Calculated properties

PET-MAD-S 1.6 (machine-learned potential) run on AgLiCl2 [R-3m, #166], uniaxially strained by -1% along [0001] finished: E_strain = 0.233 meV per atom, σ_uniaxial (tensile > 0) = -0.395 GPa
PET-OMat-S (machine-learned potential) run on Cs3KRb2Cl3Br3 [Cmm2], +3.6% biaxial strain in the (010) plane, other dimensions held finished: E_strain = 8.219 meV per atom, average in-plane stress (σxx + σyy)/2 (tensile > 0) = 0.844 GPa
PET-OMat-S+D3(BJ) (machine-learned potential) run on Hf2SrBaO6 [P4/mmm, #123], (001) biaxial strain, ε = +2% finished: E_strain = 12.81 meV per atom, average in-plane stress (σxx + σyy)/2 (tensile > 0) = 6.855 GPa
GFN1-xTB (tight binding) run on AlIn3N4 [R3m, #160], (10-10) biaxial strain, ε = -3% finished: E_strain = 12.47 meV per atom, average in-plane stress (σxx + σyy)/2 (tensile > 0) = -4.148 GPa